According to r²SCAN+rVV10, perovskite LaLuO3(100) on a fcc Pd(100) substrate (remark: an idealized interface; this method failed its lab check) has an inverse interface capacitance (electronic and ionic response) of 0.2 m²/F and a relaxed-ion equivalent oxide thickness change ΔEOT of 0.1 Å.